Q: What does r²SCAN give for a Hf monovacancy in baddeleyite-type HfO₂ (M_tot = 1 μ_B at q = +1, M_tot = 0 μ_B at q = 0) (remark: the same atoms are lower as another defect; such values missed their lab check)?
A: The effective phonon energy (charge +1, along the +1/0 configuration coordinate) is 23 meV, the relaxation energy (charge 0, from the geometry of charge +1) is 1.20 eV, the Huang Rhys factor (charge 0, from the geometry of charge +1) is 32, the effective phonon energy (charge 0, along the +1/0 configuration coordinate) is 32 meV and the emission width at 0 K (electron capture at charge +1) is 0.58 eV.

Task: estimate the unimolecular rate theory on PBE0-D3(BJ) result for gaseous Ir(cod)Cp (10 Pa in 100 Pa of N2, cod: 1,5-cyclooctadiene) (remark: the same calculation in ωB97M-V missed its lab check on main-group rates; faster routes may be missing).
Answer: log10 of an upper bound on the total one-step unimolecular decomposition rate in s⁻¹ (100 °C) -34.1, log10 of an upper bound on the total one-step unimolecular decomposition rate in s⁻¹ (200 °C) -23.2, log10 of an upper bound on the total one-step unimolecular decomposition rate in s⁻¹ (300 °C) -16.1, log10 of an upper bound on the total one-step unimolecular decomposition rate in s⁻¹ (400 °C) -11.0 and temperature at which an upper bound on the total one-step unimolecular decomposition rate reaches 0.01 s⁻¹ 705 °C

Task: estimate the r2SCAN with HSE06 band edges result for substitutional Mo on the Al site in corundum (Al₂O₃) (remark: a charge may not be stable).
Answer: lowest stable charge -3 e

Task: estimate the r2SCAN + Landauer transport result for the (11-25)[1-100] symmetric tilt grain boundary in hcp Re (remark: this method missed its lab check; may not be converged).
Answer: specific resistance 1.00 fΩ m², mean electron reflection probability 58.1 % and Landauer conductance per area 0.5785 ×10¹⁵ S/m²

Q: What does r2SCAN+rVV10 give for an F atom (in FXe; bonded to Xe) of reacted XeF2 (split into FXe (on O) and F (on Si)) on SiO₂ (amorphous, 4.1 surface OH per nm²) (surface coverage 0.69 nm⁻²) (remark: one small patch, and a learned potential made the glass; the surface is metastable, as it has a lower form; other products may be lower)?
A: The bond length F-Xe is 2.00 Å and the height above the adsorbate-free surface's top heavy atom is 3.3 Å.

Task: estimate the ωB97M-V/SMD//B3LYP-D4 result for HF-induced Si-Cl cleavage in Si(SiH₃)₃-Cl (halogen-etched Si cluster model, aqueous) (1 M etchant, 3 more waters treated explicitly, associative channel) (remark: this method missed its lab check; the change with temperature is unreliable; rough, as its top isn't a saddle; a lower path may exist).
Answer: Gibbs energy barrier at 80 °C (largest rise from the reactants or any minimum reached first) 70.2 kJ/mol and log10 of the Eyring rate per bond in s⁻¹ (80 °C, 1 mol/L of etchant) 2.5

Task: estimate the binary-encounter-Bethe (BEB) theory on Hartree-Fock orbitals with an ωB97M-V threshold result for gaseous Ru(dmpd)2 (name: bis(2,4-dimethylpentadienyl)ruthenium) (remark: not checked against measurements; Hartree-Fock's electronic state may differ from DFT's).
Answer: peak total electron-impact ionization cross section 39.5 Å² and electron energy at the peak of the ionization cross section 74 eV

Task: estimate the CCSD(T)//PBE0-D3(BJ) result for the gas-phase reaction PH2(tBu) + HF → PH2F + isobutane.
Answer: reaction enthalpy at 298 K -19.9 kJ/mol

Task: estimate the scalar-relativistic MP2 result for an isolated pair of neutral Ar and Ca atoms (lowest electronic state found, classical scattering by the repulsive part of the potential, by centre-of-mass energy) (remark: not checked against measurements).
Answer: momentum-transfer cross section (at 100 eV) 3.76 Å², momentum-transfer cross section (at 300 eV) 2.06 Å², momentum-transfer cross section (at 1000 eV) 0.933 Å² and momentum-transfer cross section (at 3000 eV) 0.405 Å²

Q: What does PBEsol give for zb-GaN:Gd with Gd on 4.17% of cation sites (fully relaxed, single Ga₄₆Gd₂N₄₈ SQS) (remark: not checked against measurements)?
A: The energy relative to the wurtzite phase is 17.3 meV per formula unit.

Q: What does B2GP-PLYP-D3(BJ)//ωB97X-D3(BJ) give for the gas-phase ion-pair formation e⁻ + SnMe(NMe2) → Sn(NMe2)⁺ + CH3⁻ + e⁻ (remark: not checked against measurements)?
A: The thermochemical threshold energy at 0 K is 8.68 eV.

Q: What does PBEsol on rescaled r2SCAN geometries give for a freestanding 0.61 nm (111) film of CoSi₂ (space group Fm-3m) (6-atomic-layer slab, Si-terminated on both sides, unrelaxed spacing of 0.77 Å to the subsurface Co layer, ordered N adlayer of 8.2 atoms/nm² on the top surface)?
A: The density of states at the Fermi level (per atom of the conductor) is 0.499 states/(eV atom).

Q: What does rev-vdW-DF2//r2SCAN+rVV10 give for the reaction MoO2Cl2 → MoO2Cl* + Cl* at a full inhibitor layer of ethanol (bound by EtOH → C2H5O* + ½ H2; 4.2 per nm²) on bare Pt(111) (1.67 nm² cell) (remark: not checked against measurements; the inhibitors move aside, over an unknown barrier; the reference layer relaxed to a lower form; the top may be a constrained point on the way into the layer)?
A: The transition-state energy (relative to the separated reactants) is 0.33 eV and the shift of the transition-state energy by the inhibitor (inhibited less uninhibited surface, each at its best site) is 1.42 eV.

Task: estimate the LAK + Boltzmann transport with a constant mean free path result for Lu₄C₇ (space group P2₁/c) (structure optimized with r2SCAN, axes chosen so that b > c > a) (remark: not checked against measurements; its Fermi surface is small, so slight doping could change this greatly; it has a gap, or nearly one, in some functional, so may be no metal).
Answer: transverse orbital magnetoresistance Δρ/ρ (averaged over three axes, with field times mean free path at 100 T nm) 3.6 %, transverse orbital magnetoresistance Δρ/ρ (averaged over three axes, with field times mean free path at 1000 T nm) 200 %, longitudinal orbital magnetoresistance Δρ/ρ (averaged over three axes, with field times mean free path at 100 T nm) 0.46 % and longitudinal orbital magnetoresistance Δρ/ρ (averaged over three axes, with field times mean free path at 1000 T nm) 2.5 %

Task: estimate the HSE06 result for La/F co-substituted polar orthorhombic Hf₀.₅Zr₀.₅O₂, La at 6.25% of the cation sublattice and F at 3.12% of the anion sublattice (fully relaxed, single Hf₁₅Zr₁₅La₂O₆₂F₂ SQS) (remark: not checked against measurements).
Answer: mean optical permittivity 4.47

Q: What does PBEsol give for the (101) twin interface in monoclinic ZrO₂ (remark: from thin grains and few k-points, so it can be tenths of an eV off; a lower structure may exist)?
A: The highest occupied level relative to the bulk valence band maximum is -0.05 eV and the lowest empty level relative to the bulk conduction band minimum is 0.22 eV.